First-principles data

Q: What does r2SCAN+rVV10 give for amorphous Ti88La12 oxide (remark: a learned potential made the glass)?
A: The ion-clamped dielectric constant is 5.37 and the static dielectric constant ε$_0$ is 31.6.